Computed values

According to HSE06 on r²SCAN geometries, an O atom (bonded to 1 In and 2 Ga; 3.00 Å from the defect) at an O vacancy holding one H (charge +1; as H on metal; the missing O was bonded to 1 In, 1 Ga and 1 Zn; nearest metals Ga at 1.8 Å, In at 2.1 Å, Zn at 2.3 Å, Ga at 3.1 Å and In at 3.7 Å) in amorphous In-Ga-Zn oxide (In:Ga:Zn = 3:2:1) (remark: such values missed their lab check; a learned potential made the glass) has an electric quadrupole coupling constant C_Q of the O-17 nucleus of 5.77 MHz.
At the LAK on r²SCAN geometries level, an O atom (bonded to 1 Ga and 2 Zn; 3.15 Å from the defect) at interstitial H (charge -1; as H on metal; nearest metals Zn at 1.7 Å, Ga at 1.8 Å, Ga at 2.7 Å, Zn at 2.8 Å and Zn at 3.0 Å) in a-Ga-Zn-O (cation ratio Ga:Zn = 1:2) (remark: such values missed their lab check; a learned potential made the glass; usually not the lowest form at this charge; includes a lasting rearrangement of the glass) shows an electric quadrupole coupling constant C_Q of the O-17 nucleus of 5.02 MHz.
According to LAK on r²SCAN geometries, an O atom (bonded to 2 In, 1 Ga and 1 Zn; 2.68 Å from the defect) at an O vacancy (charge 0; the missing O was bonded to 2 In and 2 Ga; nearest metals Ga at 1.6 Å, In at 1.8 Å, In at 2.5 Å, Ga at 2.8 Å and Zn at 2.9 Å) in amorphous InGaZnO_x (In/Ga/Zn molar ratio 2/3/1) (remark: such values missed their lab check; a learned potential made the glass) has an electric quadrupole coupling constant C_Q of the O-17 nucleus of 4.52 MHz.
At the LAK on r²SCAN geometries level, an O atom (bonded to 2 In and 1 Ga; 3.81 Å from the defect) at interstitial H (charge -1; as a hydroxyl; nearest metals In at 2.5 Å, Ga at 2.7 Å, In at 2.8 Å, In at 2.8 Å and Ga at 2.9 Å) in a-In-Ga-O (cation ratio In:Ga = 2:1) (remark: such values missed their lab check; a learned potential made the glass; it may ionize in a larger cell; metals trap two of the electrons, and in HSE06 such forms are almost never as stable as charge +1; includes a lasting rearrangement of the glass) shows an electric quadrupole coupling constant C_Q of the O-17 nucleus of 5.02 MHz.
At the r²SCAN with semicore states level, an O atom (bonded to 2 Ga and 1 Zn at 1.78 to 1.97 Å) in a-Ga-Zn-O (cation ratio Ga:Zn = 5:1) (defect-free, quenched sample 3) (remark: such values missed their lab check; a learned potential made the glass) shows an electric quadrupole coupling constant C_Q of the O-17 nucleus of 5.69 MHz.
According to r²SCAN with semicore states, an O atom (bonded to 2 Ga and 1 Zn at 1.79 to 2.12 Å) in amorphous Ga-Zn oxide (Ga:Zn = 1:5) (defect-free, quenched sample 5) (remark: such values missed their lab check; a learned potential made the glass) has an electric quadrupole coupling constant C_Q of the O-17 nucleus of 5.20 MHz.
According to r²SCAN, an O atom (bonded to 3 Ga; 3.50 Å from the defect) at an O vacancy holding one H (charge -1; as H on metal; the missing O was bonded to 1 Ga and 2 Zn; nearest metals Zn at 1.5 Å, Zn at 2.1 Å, Ga at 2.7 Å, Ga at 2.9 Å and Ga at 3.4 Å) in a-Ga-Zn-O (cation ratio Ga:Zn = 1:1) (remark: such values missed their lab check; a learned potential made the glass; metals trap two of the electrons) has an electric quadrupole coupling constant C_Q of the O-17 nucleus of 5.27 MHz and an asymmetry η<sub>Q</sub> of the quadrupole coupling tensor of 0.24.
At the r²SCAN with semicore states level, an O atom (bonded to 2 Ga and 1 Zn at 1.86 to 1.93 Å) in amorphous In-Ga-Zn oxide (In:Ga:Zn = 1:1:2) (defect-free, quenched sample 8) (remark: such values missed their lab check; a learned potential made the glass) shows an electric quadrupole coupling constant C_Q of the O-17 nucleus of 5.28 MHz.
At the LAK on r²SCAN geometries level, an O atom (bonded to 1 In and 2 Ga at 1.85 to 2.11 Å) in amorphous In-Ga oxide (In:Ga = 1:5) (defect-free, quenched sample 5) (remark: such values missed their lab check; a learned potential made the glass) shows an electric quadrupole coupling constant C_Q of the O-17 nucleus of 4.57 MHz.
At the LAK on r²SCAN geometries level, an O atom (neighbours Ga at 1.92 Å (which has 5 O), Ga at 1.95 Å (3 O), In at 2.19 Å (6 O), In at 2.28 Å (6 O); 3.08 Å from the defect) at an O vacancy with one H 3.2 Å away (charge -1; as H on metal; the missing O was bonded to 2 In, 1 Ga and 1 Zn; the metals nearest to the vacant site are Ga at 1.5 Å, In at 1.9 Å, In at 2.1 Å, Ga at 3.7 Å and In at 3.8 Å) in amorphous InGaZnO_x (In/Ga/Zn molar ratio 4/1/1) (remark: such values missed their lab check; a learned potential made the glass; it may ionize in a larger cell; metals trap two of the electrons, and in HSE06 such forms are almost never as stable as charge +1; includes a lasting rearrangement of the glass) shows an electric quadrupole coupling constant C_Q of the O-17 nucleus of 2.45 MHz and an asymmetry η<sub>Q</sub> of the quadrupole coupling tensor of 0.77.
At the HSE06 on r²SCAN geometries level, an O atom (bonded to 1 In and 2 Ga; 1.56 Å from the defect) at interstitial H (charge +1; as a hydroxyl; nearest metals Ga at 2.3 Å, Zn at 2.4 Å, Zn at 2.4 Å, Ga at 2.7 Å and Zn at 2.7 Å) in amorphous InGaZnO_x (In/Ga/Zn molar ratio 1/3/2) (remark: such values missed their lab check; a learned potential made the glass; the sign means little, as η is near 1) shows an electric quadrupole coupling constant C_Q of the O-17 nucleus of -4.56 MHz.
At the r²SCAN level, an O atom (bonded to 2 In, 1 Ga and 1 Zn; 2.86 Å from the defect) at an O vacancy (charge 0; the missing O was bonded to 2 Ga and 1 Zn; nearest metals Ga at 1.5 Å, Ga at 1.6 Å, Zn at 2.2 Å, Zn at 3.6 Å and Zn at 3.6 Å) in amorphous InGaZnO_x (In/Ga/Zn molar ratio 1/4/1) (remark: such values missed their lab check; a learned potential made the glass) shows an electric quadrupole coupling constant C_Q of the O-17 nucleus of 2.23 MHz and an asymmetry η<sub>Q</sub> of the quadrupole coupling tensor of 0.21.
According to LAK on r²SCAN geometries, an O atom (bonded to 3 Ga; 3.38 Å from the defect) at an O vacancy holding one H (charge +1; as H on metal; the missing O was bonded to 2 Ga and 1 Zn; nearest metals Ga at 1.7 Å, Zn at 1.8 Å, Ga at 3.0 Å, Zn at 3.3 Å and Ga at 3.5 Å) in a-Ga-Zn-O (cation ratio Ga:Zn = 2:1) (remark: such values missed their lab check; a learned potential made the glass) has an electric quadrupole coupling constant C_Q of the O-17 nucleus of 5.64 MHz.
At the r²SCAN with semicore states level, an O atom (bonded to 2 In and 1 Ga at 1.83 to 2.26 Å) in a-In-Ga-O (cation ratio In:Ga = 1:2) (defect-free, quenched sample 4) (remark: such values missed their lab check; a learned potential made the glass) shows an electric quadrupole coupling constant C_Q of the O-17 nucleus of 6.38 MHz.
According to LAK on r²SCAN geometries, an O atom (bonded to 2 In and 2 Zn at 1.97 to 2.17 Å) in a-In-Zn-O (cation ratio In:Zn = 2:1) (defect-free, quenched sample 5) (remark: such values missed their lab check; a learned potential made the glass) has an electric quadrupole coupling constant C_Q of the O-17 nucleus of -0.93 MHz.
According to LAK on r²SCAN geometries, an O atom (bonded to 1 In and 3 Zn at 1.99 to 2.19 Å) in a-In-Zn-O (cation ratio In:Zn = 1:2) (defect-free, quenched sample 7) (remark: such values missed their lab check; a learned potential made the glass) has an electric quadrupole coupling constant C_Q of the O-17 nucleus of 1.39 MHz.
At the r²SCAN level, an O atom (bonded to 4 In; 3.37 Å from the defect) at an O vacancy holding two H (charge 0; as two H on metals; the missing O was bonded to 3 In; nearest metals In at 2.0 Å, In at 2.1 Å, In at 2.2 Å, In at 3.3 Å and Zn at 3.3 Å) in amorphous In-Zn oxide (In:Zn = 5:1) (remark: such values missed their lab check; a learned potential made the glass) shows an electric quadrupole coupling constant C_Q of the O-17 nucleus of 3.12 MHz and an asymmetry η<sub>Q</sub> of the quadrupole coupling tensor of 0.61.
At the LAK on r²SCAN geometries level, an O atom (bonded to 1 Ga and 2 Zn at 1.83 to 1.96 Å) (the higher in coupling of 2 such) in amorphous InGaZnO_x (In/Ga/Zn molar ratio 1/1/4) (defect-free, quenched sample 5) (remark: such values missed their lab check; a learned potential made the glass) shows an electric quadrupole coupling constant C_Q of the O-17 nucleus of 4.75 MHz.
At the HSE06 on r²SCAN geometries level, an O atom (bonded to 1 In and 2 Ga; 3.56 Å from the defect) (the higher in coupling of 2 such) at an O vacancy holding two H (charge +2; as one H on metal and a hydroxyl; the missing O was bonded to 1 In, 1 Ga and 1 Zn; nearest metals Zn at 1.9 Å, Ga at 2.1 Å, In at 2.9 Å, Ga at 3.3 Å and Ga at 3.3 Å) in amorphous InGaZnO_x (In/Ga/Zn molar ratio 1/2/1) (remark: such values missed their lab check; a learned potential made the glass) shows an electric quadrupole coupling constant C_Q of the O-17 nucleus of 5.31 MHz.
At the LAK on r²SCAN geometries level, an O atom (bonded to 3 In; 2.86 Å from the defect) at an O vacancy holding one H (charge -1; as H on metal; the missing O was bonded to 3 In; nearest metals In at 1.7 Å, In at 1.9 Å, In at 2.2 Å, In at 3.3 Å and In at 3.7 Å) in am-In<sub>2</sub>O<sub>3</sub> (remark: such values missed their lab check; a learned potential made the glass; the structure isn't a minimum in HSE06; it may ionize in a larger cell; metals trap two of the electrons, and in HSE06 such forms are almost never as stable as charge +1) shows an electric quadrupole coupling constant C_Q of the O-17 nucleus of 5.22 MHz.
At the r²SCAN level, an O atom (of a hydroxyl; neighbours Ga at 1.97 Å (which has 5 O), In at 2.13 Å (4 O), In at 2.60 Å (6 O); H at 0.988 Å; 0.99 Å from the defect) at interstitial H (charge +1; as a hydroxyl; nearest metals Ga at 2.5 Å, In at 2.6 Å, In at 2.9 Å, In at 3.0 Å and In at 3.1 Å) in amorphous In-Ga oxide (In:Ga = 3:1) (remark: such values missed their lab check; a learned potential made the glass; the sign means little, as η is near 1) shows an electric quadrupole coupling constant C_Q of the O-17 nucleus of -5.22 MHz and an asymmetry η<sub>Q</sub> of the quadrupole coupling tensor of 0.89.
According to r²SCAN with semicore states, an O atom (bonded to 2 In and 1 Zn at 1.98 to 2.11 Å) in a-In-Zn-O (cation ratio In:Zn = 1:1) (defect-free, quenched sample 7) (remark: such values missed their lab check; a learned potential made the glass) has an electric quadrupole coupling constant C_Q of the O-17 nucleus of 5.23 MHz.
At the LAK on r²SCAN geometries level, an O atom (neighbours Ga at 1.88 Å (which has 3 O), In at 2.10 Å (5 O), In at 2.14 Å (5 O); 2.59 Å from the defect) at an O vacancy with one H 2.7 Å away (charge -1; as H on metal; the missing O was bonded to 3 In; the metals nearest to the vacant site are Ga at 1.6 Å, In at 2.1 Å, In at 2.1 Å, In at 2.2 Å and In at 3.9 Å) in amorphous InGaZnO_x (In/Ga/Zn molar ratio 10/1/1) (remark: such values missed their lab check; a learned potential made the glass; it may ionize in a larger cell; metals trap two of the electrons, and in HSE06 such forms are almost never as stable as charge +1) shows an electric quadrupole coupling constant C_Q of the O-17 nucleus of 4.32 MHz and an asymmetry η<sub>Q</sub> of the quadrupole coupling tensor of 0.88.
At the r²SCAN level, an O atom (bonded to 3 In; 2.48 Å from the defect) at an O vacancy (charge +2; the missing O was bonded to 3 In and 1 Zn; nearest metals In at 2.5 Å, In at 2.6 Å, Zn at 2.7 Å, In at 2.9 Å and In at 3.4 Å) in amorphous InGaZnO_x (In/Ga/Zn molar ratio 3/1/1) (remark: such values missed their lab check; a learned potential made the glass) shows an electric quadrupole coupling constant C_Q of the O-17 nucleus of 4.52 MHz and an asymmetry η<sub>Q</sub> of the quadrupole coupling tensor of 0.83.
At the HSE06 on r²SCAN geometries level, an O atom (bonded to 1 In and 1 Ga; to 2 In and 1 Ga without the defect; 1.67 Å from the defect) at interstitial H (charge +1; as a hydroxyl; nearest metals Ga at 2.5 Å, Ga at 2.5 Å, In at 2.8 Å, In at 2.8 Å and Ga at 3.2 Å) in am-InGaZnO<sub>4</sub> (remark: such values missed their lab check; a learned potential made the glass; includes a lasting rearrangement of the glass; the sign means little, as η is near 1) shows an electric quadrupole coupling constant C_Q of the O-17 nucleus of 5.54 MHz.
According to HSE06 on r²SCAN geometries, an O atom (bonded to 1 In, 1 Ga and 1 Zn; 3.51 Å from the defect) at an O vacancy (charge 0; the missing O was bonded to 1 Ga and 3 Zn; nearest metals Zn at 1.2 Å, Ga at 1.9 Å, Zn at 2.3 Å, Zn at 2.6 Å and Zn at 3.6 Å) in amorphous InGaZnO_x (In/Ga/Zn molar ratio 2/1/2) (remark: such values missed their lab check; a learned potential made the glass) has an electric quadrupole coupling constant C_Q of the O-17 nucleus of 5.56 MHz.
At the r²SCAN level, an O atom (bonded to 1 In, 1 Ga and 1 Zn; 1.51 Å from the defect) at interstitial H (charge +1; as a hydroxyl; nearest metals Ga at 2.4 Å, Ga at 2.5 Å, Zn at 2.6 Å, Zn at 2.7 Å and Ga at 2.9 Å) in amorphous InGaZnO_x (In/Ga/Zn molar ratio 1/3/6) (remark: such values missed their lab check; a learned potential made the glass) shows an electric quadrupole coupling constant C_Q of the O-17 nucleus of 3.88 MHz and an asymmetry η<sub>Q</sub> of the quadrupole coupling tensor of 0.17.
At the r²SCAN level, an O atom (bonded to 4 In; to 3 In without the defect; 2.94 Å from the defect) at interstitial H (charge -1; as H on metal; nearest metals In at 1.8 Å, In at 2.1 Å, In at 3.1 Å, Ga at 3.3 Å and Ga at 3.3 Å) in a-In-Ga-O (cation ratio In:Ga = 1:1) (remark: such values missed their lab check; a learned potential made the glass; usually not the lowest form at this charge; includes a lasting rearrangement of the glass) shows an electric quadrupole coupling constant C_Q of the O-17 nucleus of -4.16 MHz and an asymmetry η<sub>Q</sub> of the quadrupole coupling tensor of 0.17.